Formula  Space group  Case  Functional  Remark  Result
bare InP(110)  -  Cl atom (in Cl3Hf; bonded to Hf; Cl-Hf 2.28 Å) of the adsorbed product of the step HfCl4 → HfCl3* + Cl*, coverage 0.68 per nm²  r²SCAN+rVV10  the product may have lower forms  Δz above the uppermost heavy atom of the adsorbate-free surface 3.5 Å
atomic H adsorbed on amorphous HfO2 with 6.7 F per nm²  -  coverage 0.84 per nm²  r²SCAN+rVV10  one small patch, and a learned potential made the glass; the surface is metastable, as it has a lower form  shortest bond from adsorbate H to surface O 0.96 Å
bare α-Al2O3(0001)  -  surface O atom (bonded to 5 Al; 2.2 Å below the adsorbate-free surface's top heavy atom; one of 2 alike) beside reacted CF3COOH (split into C2F3O2 (on Al) and H (on O)), coverage 0.73 per nm²  r²SCAN on r²SCAN+rVV10 geometries  other products may be lower  initial-state Bader charge of O (no core hole) -1.70 e; O Bader charge (core-hole state, incl. hole charge) -0.99 e; initial-state ΔBE(O 1s) range across like atoms (max − min) 0.10 eV
gaseous HfEtCl2⁻  -  singlet, anion of: dichloro(ethyl)hafnium  ωB97X-D3(BJ)  -  Hf Hirshfeld charge 0.05 e; charge on the ethyl moiety from Hirshfeld population analysis -0.36 e; Hirshfeld charge per Cl atom -0.34 e
free pair of neutral phosphorus and osmium atoms  -  lowest electronic state found, the interaction energy over the bare nuclei's repulsion  scalar-relativistic r²SCAN  not checked against measurements; lacks spin-orbit coupling, which matters here  φ(r = 1.5 Å) 0.000606; φ(r = 1.6 Å) 0.000153; φ(r = 1.8 Å) -0.000352; φ(r = 2 Å) -0.000516
wurtzite AlN  P63mc  Cl on N's site, charge -1, spin 1/2, about Cs symmetry, nucleus: Al with 4 N at 1.92 to 2.03 Å, 2.69 Å from the atom with the most spin  PBEsol on HSE06 geometries  the sign means little, as η is near 1  ²⁷Al quadrupolar coupling constant -1.93 MHz
LiC6  P6/mmm, no. 191  -  r²SCAN + Boltzmann transport  this method missed its lab check  EMFP at 295 K, ∥ a (ρλ product / phonon-limited resistivity) 41.7 nm; λ_c at 295 K, electron mean free path from (ρλ)_c/ρ_ph,c 23.1 nm; electron mean free path along [100], weighted by contribution to the current, at 295 K 45.2 nm; current-weighted electron mean free path along the c axis at 295 K 33.7 nm
ZrO2 with the tetragonal P42/nmc structure  -  clamped to the polar phase's (111) plane at -2% biaxial strain, in its own lowest orientation  r²SCAN+rVV10  -  average Bader charge of Zr 2.70 e; average Bader charge of O -1.35 e
TiSi2(131) surface step SiHF2(ad) → SiHF(ad) + F(ad) (Strukturbericht C54, Si/Ti-terminated, cell edges a < b < c)  -  -  harmonic transition-state theory on rev-vdW-DF2  this method missed its lab check on barriers  log10 of the forward rate constant in s⁻¹ at 200 °C 11.5; log10 of the forward rate constant in s⁻¹ at 300 °C 11.7; log10 of the forward rate constant in s⁻¹ at 400 °C 11.9; log10 of the site-normalized backward rate constant in s⁻¹ at unit coverages, 300 °C 7.7
AlHI2* → AlHI* + I* on Al/Rh-terminated RhAl(110)  -  -  harmonic transition-state theory on r²SCAN+rVV10//rev-vdW-DF2  the same calculation in rev-vdW-DF2 missed its lab check on barriers; a bond is so stretched that an adsorbate may be little more than its pieces  log10 of the forward rate constant in s⁻¹ at 200 °C 10.4; log10 of the forward rate constant in s⁻¹ at 300 °C 10.7; log10 of the forward rate constant in s⁻¹ at 400 °C 11.0; log10 of the site-normalized backward rate constant in s⁻¹ at unit coverages, 300 °C 6.2
gas-phase reaction BMe2(StBu) → BMe2(SH) + Me2C=CH2  -  -  transition-state theory on PBE0-D3(BJ)  not checked against measurements  common logarithm of the unimolecular rate coefficient in the high-pressure limit (s⁻¹), 200 °C -10.8; common logarithm of the unimolecular rate coefficient in the high-pressure limit (s⁻¹), 300 °C -6.4; common logarithm of the unimolecular rate coefficient in the high-pressure limit (s⁻¹), 400 °C -3.3
initially bare NiAl(110), after adsorbing 17.3 F per nm²  -  reaction F(g) → F(surface), 0.92 nm² cell  rev-vdW-DF2//r²SCAN+rVV10  r2SCAN+rVV10 missed its lab check; a rebuilt layer, which a real surface needn't reach  coverage-averaged reaction energy, 0 → this coverage -5.42 eV
wurtzite ZnO  P63mc  In on Zn's site  DD-RSH-CAM  -  shortest In–O bond length, q = +1 2.03 Å; off-centre displacement of the In atom at charge +1 0.02 Å
Fd-3m Ge with [C_Ge] = 1.4×10²¹ cm⁻³ (3.12% of lattice sites)  -  periodic array of neutral dopants, at the undoped r2SCAN lattice, no spin-orbit coupling, conduction band edge taken at L  LAK on r²SCAN geometries  not checked against measurements  Γ-valley energy relative to the conduction band minimum in the undoped host 0.032 eV; doping-induced shift of the Γ valley relative to the conduction band edge -0.421 eV; undoped-host conduction valley offset from the CBM at 0.81 along Γ→X 0.301 eV; energy shift upon doping of the conduction valley at 0.81 of the Γ–X distance, measured from the band edge 0.119 eV
gas-phase dissociation AcOtBu⁺ → (CH3)3COC(O)CH2 + H⁺  -  parent molecule: tert-butyl acetate  ωB97M-V//ωB97X-D3(BJ)  not checked against measurements  energy change on dissociation at 0 K 8.12 eV
thermal ALD recipe for Ru on Ru(0001) (pulse order: (EtCp)Ru(DMPD), N2O)  -  doses: 10 Pa for 2 s then 100 Pa for 10 s, with 5 s purges, dmpd: 2,4-dimethylpentadienyl  a mean-field microkinetic model on rev-vdW-DF2 (worse than guessing on published processes)  this model missed its lab check; the model has no sink for the precursor's carbon, so any that stays limits growth; no growth of Ru, with solid C favoured; that may be false, as this functional puts deposition too far uphill  net growth per cycle (GPC) of Ru at 100 °C 0.00 atoms/nm²; net growth per cycle (GPC) of Ru at 200 °C 0.00 atoms/nm²
a-SiO2 with a low mass density  -  one N2 molecule  rev-vdW-DF2 on r²SCAN+rVV10 geometries  not checked against measurements; the glass is a bond-switching model  incorporation energy at the lowest-energy site (relative to the isolated gas species, negative if bound, median of 5 supercells) -0.25 eV
monoclinic P21/c HfO2 with Zr replacing 50% of the cations, the Zr filling neighbouring cation planes one after another, normal to the polar phase's c axis  -  stress-free, Hf16Zr16O64 cell  r2SCAN meta-GGA  -  one third of the trace of the static dielectric tensor at fixed strain 18.8; lowest principal low-frequency permittivity at constant strain, electronic plus ionic 15.5; second-largest principal static permittivity at constant strain 19.5; maximum principal value of the clamped static dielectric tensor (constant strain) 21.4
a-HfO2/ML-WS2  -  O atom (bonded to 2 Hf at 1.94 to 1.99 Å with an angle of 110°; 0.0 Å from the defect's centre; 1.2 Å into the amorphous HfO2 from the interface) at an O dangling bond (backed by two Hf) (charge -1; 1.2 Å into the amorphous HfO2 from the interface) in a stack  PBEsol ΔSCF on HSE06+D3(BJ) geometries  atoms' shifts narrowly missed their lab check; one small model of the interface  O 1s CLS vs. mean BE inside defect-free a-HfO2 -0.89 eV; oxygen 1s chemical shift excluding final-state screening, referred to the average photoemission line inside the amorphous HfO2 film without the defect -0.73 eV; core-hole relaxation contribution to the O 1s chemical shift vs. the defect-free a-HfO2 interior average -0.16 eV
amorphous In-Zn oxide (In:Zn = 1:1)  -  O atom (neighbours Zn at 1.93 Å (which has 3 O), Zn at 1.97 Å (4 O), Zn at 1.97 Å (4 O), In at 2.30 Å (6 O); 3.16 Å from the defect) at an O vacancy (charge +1; the missing O was bonded to 2 In and 3 Zn; nearest metals Zn at 1.9 Å, In at 2.2 Å, Zn at 2.4 Å, Zn at 2.6 Å and In at 2.6 Å)  r2SCAN meta-GGA  not checked against measurements; a learned potential made the glass; it may ionize in a larger cell; this form is never the stable one in HSE06  ¹⁷O isotropic hfcc -33.6 MHz; oxygen-17 principal hyperfine parameter A of smallest magnitude -24.6 MHz; principal ¹⁷O hyperfine coupling constant of intermediate magnitude -24.8 MHz; ¹⁷O hyperfine tensor eigenvalue of greatest magnitude -51.4 MHz
hydroxylated hexagonal La2O3(0001) (10.0 OH/nm²)  -  surface O atom (bonded to H and 2 La, and to Hf of the adsorbate; 0.1 Å above the adsorbate-free surface's top heavy atom) beside the adsorbed product of the step O-H* + Hf(NMe2)4 → O-Hf(NMe2)3* + HNMe2, coverage 0.83 per nm²  r²SCAN ΔSCF on r²SCAN+rVV10 geometries  its lab check passed, but had no case like this; one of several forms of this termination; the surface is metastable, as it has a lower form; the product may have lower forms; a little less sure, as it converged slowly  O 1s binding energy (referenced to the vacuum level of the adsorbate-free surface, calibrated to one measured line) 534.84 eV
Mo_n cluster (n = 3) adsorbed on a 1T-phase SnS2 monolayer  -  lowest heaped or upright form  r²SCAN+rVV10  -  minimum Mo-Mo interatomic distance in the cluster 2.10 Å; d_min(S_surf) 2.31 Å; net Bader charge of the cluster 1.46 e; m_s of the cluster (Hirshfeld, net) 0.1 Bohr magnetons; adhesion energy from a single-point free-cluster reference at the supported geometry (positive if bound) 4.70 eV
gas-phase reaction RuCpEt(CO)2 + H2O → RuEt(OH)(CO)2 + CpH  -  -  transition-state theory on r²SCAN-D4//PBE0-D3(BJ)  not checked against measurements; the saddle lies below the separated products; the barrier from the reactants' complex may be much higher  base-10 logarithm of the per-molecule reaction rate in s⁻¹ at 200 °C and p(co-reactant) = 100 Pa -9.4; base-10 logarithm of the per-molecule reaction rate in s⁻¹ at 300 °C and p(co-reactant) = 100 Pa -7.3; base-10 logarithm of the per-molecule reaction rate in s⁻¹ at 400 °C and p(co-reactant) = 100 Pa -5.9
a-In–Ga–Zn–O with cation ratio In:Ga:Zn = 3:1:2  -  In atom (bonded to 5 O; to 6 O without the defect; 2.39 Å from the defect) at an O vacancy holding one H (charge +1; as H on metal; the missing O was bonded to 4 In; nearest metals In at 2.0 Å, In at 2.3 Å, In at 2.4 Å, In at 2.4 Å and In at 3.4 Å)  LAK on r²SCAN geometries  such values missed their lab check, which had only other elements; a learned potential made the glass; the structure isn't a minimum in HSE06; includes a lasting rearrangement of the glass  ¹¹⁵In C_Q -123 MHz
TaN  P-6m2, no. 187  copper diffusing by the vacancy mechanism, on Ta's site, paired with a vacancy of Ta, rich limits set by the pure elements or spontaneous vacancies, ignoring other compounds  optB86b-vdW on r²SCAN geometries  the same calculation in r2SCAN missed its lab check; diffusion in real samples may be far faster  Q with thermal equilibrium vacancies (Ta-rich limit) 6.12 eV; Q with thermal equilibrium vacancies (N-rich limit) 3.45 eV
amorphous WO3 with 4.1 OH per nm² (a model of tungsten's native oxide)  -  reaction [C2H3O2]* + Ru(tmm)(CO)3 → [C2H3O2]Ru(tmm)(CO)2* + CO (Ru(tmm)(CO)3 = tricarbonyl(trimethylenemethane)ruthenium) at a full inhibitor layer of acetic acid (bound by AcOH + OH* → C2H3O2* + H2O; 3.4 per nm²), less one molecule per cell,, 1.46 nm² cell  optB88-vdW//r²SCAN+rVV10  not checked against measurements; one patch of a glass that a learned potential made  energy of the adsorbed products relative to the separated reactants 0.48 eV; overall reaction energy, separated reactants to separated products 0.83 eV
the reaction Ni(EtCp)* → Ni(cyclo[C(CHCH3)CHCHCHCH])* + H* on Si-terminated NiSi2(111)  -  -  RPBE//rev-vdW-DF2  this method puts whole depositions too far uphill; a bond is so stretched that an adsorbate may be little more than its pieces  ΔE_rxn (species adsorbed separately) 0.06 eV
an O vacancy near the interface of amorphous Al2O3 on bixbyite In2O3(001)  -  7.3 Å into the bixbyite In2O3 from interface 1, at a site bonded to 4 In  TASK  one site in one model; shallow levels aren't counted  net charge of the most stable defect state at E_F − E_V = 0 in bixbyite In2O3 2 e; energetically favored defect charge for a Fermi energy at the bottom of the bixbyite In2O3 conduction band 0.00 e
single Ru atom on unsupported 1H-phase WSe2 monolayer with one W atom removed  -  -  r²SCAN+rVV10  not checked against measurements; the saddle is unconfirmed; a trap on the path costs more to leave; from below, a trap on the path costs more to leave; leaving the opening costs more  top-to-bottom penetration barrier (E_b) from the as-landed adsorbed state 0.37 eV; through-sheet diffusion barrier from below, starting at the landing site 0.37 eV
the reaction SiHBr2* → SiHBr* + Br* on Si-terminated tetragonal MoSi2(112)  -  -  rev-vdW-DF2  not checked against measurements  ΔE_rxn (species adsorbed separately) -0.43 eV
gaseous GaH2(NEtMe)  -  name: (ethylmethylamido)dihydridogallium  ωB97M-V//ωB97X-D3(BJ)  the ion is at best metastable  Ga 4p AO contribution to the excess-electron MO (optimized anion) 65 %; Ga 4s AO contribution to the excess-electron MO (optimized anion) 12 %; N 2p AO contribution to the excess-electron MO (optimized anion) 9 %; H 1s AO contribution to the excess-electron MO (optimized anion) 8 %; portion of the geometry-optimised anion's extra-electron orbital falling outside the shells occupied in the free atoms 5 %; root-mean-square (RMS) radius of the orbital occupied by the extra electron in the geometry-optimized anion 2.3 Å
lanthanum-doped wurtzite Al0.67Sc0.33N (16.7% of cation sites)  -  (0001) film at +2% biaxial strain, one quasi-random Al24Sc16La8N48 cell, single domain  DFT (PBEsol)  the same calculation in r2SCAN+rVV10 missed its lab check  d33,f along the film normal 16.81 pm/V